Within r²SCAN, intermetallic EuAuBi [P63/mmc, hexagonal] (using the EuCuBi cell parameters) is found to have a net moment of 2.3 μB per atom.

Within PBEsol, intermetallic YMn3In9 [C2/m, monoclinic] is found to have a net moment of 0.6 μB per atom.

Within PBEsol, intermetallic CoRu [P-3m1, trigonal] (using the CoFe cell parameters) (remark: doubtful) is found to have a net moment of 0.6 μB per atom.

antiperovskite FeCo3N was studied in SCAN, where its net moment equals 1.6 μB per atom.

VW3Se7Te [P3m1, trigonal] was studied in rMGGAC, where its net moment equals 0.1 μB per atom.

nickel tantalum chloride (NiTa2Cl12) [P-1, triclinic] was studied in LDA, where its net moment equals 0.1 μB per atom.

intermetallic CrPt3 [I4/mmm, tetragonal] (↑↓↑↓ spin order) was studied in AM05, where its net moment equals 0.0 μB per atom. Experiment gives CrPt3 (Cu3Au type, Pm-3m) a saturation moment per atom of 0.545 μB (0 K, ordered state).

intermetallic EuNiPb3 [I4mm, tetragonal] was studied in BEEF-vdW, where its net moment equals 1.4 μB per atom.